Q: What does HSE06 on r²SCAN geometries give for orthorhombic Pmc2₁ MgZnO$_2$ with Cl at 2.6×10²¹ cm⁻³ on 6.25% of O sites (ordered alloy, periodic array of neutral dopants, site beside 2 Mg and 2 Zn, at the undoped r2SCAN lattice, site symmetry m, no spin-orbit coupling) (remark: not checked against measurements; another form is close in energy, and other methods may prefer it)?
A: The ΔE$_{VBM}$ (doped minus undoped, host cores aligned) is -0.130 eV, the Bloch spectral weight of the VB edge is 90 %, the Cl share of the VB edge is 1.5 %, the dopant-induced CB edge shift (host-core reference) is -0.215 eV, the spectral weight retained by the conduction band edge is 97 % and the Cl contribution to the conduction band minimum is 3.2 %.

Q: What does r²SCAN+rVV10 with HSE06 band edges give for Cu at an interstitial site in α-Bi$_2$Se$_3$ (with the pure elements as reservoirs) (remark: a lower state may be missing; not checked against measurements)?
A: The ΔH$_f$ (E$_F$ = E$_{VBM}$ + E$_g$/2) is 0.18 eV and the q minimizing the formation energy E$_f$(q) at E$_F$ = E$_g$/2 above the VBM is 1 e.

Task: estimate the r²SCAN with semicore states result for an O atom (bonded to 3 Ga at 1.86 to 1.94 Å) (the higher in coupling of 2 such) in amorphous In-Ga oxide (In:Ga = 1:5) (defect-free, quenched sample 7) (remark: such values missed their lab check; a learned potential made the glass).
Answer: nuclear quadrupole coupling constant C_Q of ¹⁷O 5.33 MHz

Q: What does LAK on r²SCAN geometries give for an O vacancy holding one H (charge 0; as H on metal; the missing O was bonded to 3 In and 1 Zn; nearest metals Zn at 1.8 Å, In at 2.2 Å, In at 2.4 Å, In at 2.4 Å and Ga at 3.7 Å) in am-InGaZnO$_4$ (remark: not checked against measurements; a learned potential made the glass; it may ionize in a larger cell; this form is never the stable one in HSE06)?
A: The second-moment width √M$_2$ of the full In, Ga and H ESR hyperfine envelope is 695.4 mT, the standard deviation of the full EPR spectrum due to In, Ga and H hyperfine splittings excluding the largest-contributing nucleus is 58.8 mT and the spin participation ratio (as a fraction of a cell of about 170 atoms) is 0.038.

Task: estimate the HSE06//r²SCAN+rVV10 result for the reaction H(surface) + 1/2 I2(g) → I(surface) + 1/2 H2(g) on Si(110), with one H on each top Si atom, after replacing 0.8 H per nm² by I (1.25 nm² cell) (remark: r2SCAN+rVV10 missed its lab check on metals).
Answer: mean energy change of the reaction on going from zero to this coverage -0.71 eV

Task: estimate the ωB97X-D3(BJ) result for the reactant complex of the gas-phase abstraction Cu(P(CH3)3)(acac) + O → Cu(P(CH2)(CH3)2)(acac) + OH (triplet; acac: acetylacetonate).
Answer: d(C–H) for the bond broken by the reaction 1.10 angstrom, C–H Mayer BO (bond cleaved in the reaction) 0.93, distance between the O and H atoms that become bonded in the reaction 2.62 angstrom and Mayer bond order of the new O–H bond made by the reaction 0.00

Task: estimate the LAK on r²SCAN geometries result for an O atom (bonded to 1 In and 3 Zn; 2.70 Å from the defect) at an O vacancy with one H 3.9 Å away (charge -1; as H on metal; the missing O was bonded to 1 In and 3 Zn; the metals nearest to the vacant site are In at 1.7 Å, Zn at 1.8 Å, In at 2.4 Å, In at 2.5 Å and Zn at 3.2 Å) in a-InZnO (In:Zn = 1:2) (remark: such values missed their lab check; a learned potential made the glass; it may ionize in a larger cell; metals trap two of the electrons, and in HSE06 such forms are almost never as stable as charge +1; includes a lasting rearrangement of the glass).
Answer: nuclear quadrupole coupling constant C_Q of ¹⁷O -1.94 MHz

Task: estimate the rev-vdW-DF2 result for RuOF₄* → RuF₄* + O* on Ru(0001) already carrying 11.8 × 10¹⁴ H adatoms/cm² (1.02 nm² of surface per periodic cell).
Answer: Ru-O bond length in the transition state (breaking bond) 2.59 angstrom, ν‡ (magnitude of the imaginary frequency, fixed slab) 95 cm⁻¹, net QTAIM charge on the adsorbate in the transition state -1.61 e and ΔZPE‡ (forward) -0.03 eV

Q: What does binary-encounter-Bethe (BEB) theory on G0W0 levels//ωB97X-D3(BJ) give for gaseous dmamp (name: 1-dimethylamino-2-methyl-2-propoxyl radical) (remark: not checked against measurements)?
A: The incident electron energy at maximum ionization cross section is 76 eV.

Q: What does PBEsol on HSE06 geometries give for Zn on Al's site next to a vacancy of Al in alpha-Al2O3 [R-3c] (charge -1, spin 3/2, about C1 symmetry, nucleus: O with 4 Al at 1.86 to 2.07 Å, 2.28 Å from the atom with the most spin) (remark: the ground state is unsure)?
A: The isotropic hyperfine parameter a for ¹⁷O is -7.61 MHz, the A$_{dip}$(¹⁷O) (A∥ = A$_{iso}$ + 2A_dip) is -7.65 MHz, the eQV_zz/h at the ¹⁷O nucleus is 3.09 MHz and the atomic spin population (Voronoi partitioning) is 0.140 electrons.

Q: What does ωB97M-V/SMD//B3LYP-D4 give for the splitting of Ge(SiH$_3$)$_3$-SiH$_3$ (model cluster for SiGe) at its Ge–Si bond by the OH⁻ anion together with the N(CH$_3$)$_4$⁺ cation in aqueous medium (3 further explicit waters, etchant at 1 mol/L, its parts already together, direct path with no adduct) (remark: this method missed its lab check; ωB97M-V's barriers for Ge and SiGe are far above those from measured etch rates)?
A: The gas-phase electronic contribution to the activation free energy at 25 °C is 42.5 kJ mol⁻¹, the contribution of implicit solvation to the free energy of activation at 25 °C is 32.5 kJ mol⁻¹, the zero-point correction to the Gibbs free energy barrier at 25 °C is -4.1 kJ mol⁻¹, the thermal contribution to the activation enthalpy (excluding zero-point energy) at 25 °C is -0.5 kJ mol⁻¹ and the −TΔS‡ at 25 °C is 57.1 kJ mol⁻¹.

Q: What does LAK on r²SCAN geometries give for a Zn atom (bonded to 4 O and 1 H; to 5 O without the defect; 2.03 Å from the defect) at an O vacancy holding one H (charge +1; as H on metal; the missing O was bonded to 2 Ga and 1 Zn; nearest metals Ga at 1.7 Å, Zn at 2.0 Å, Ga at 2.5 Å, Ga at 2.8 Å and Ga at 3.2 Å) in a-GaZnO (Ga:Zn = 5:1) (remark: such values missed their lab check; a learned potential made the glass)?
A: The C_Q(⁶⁷Zn) is 22.5 MHz.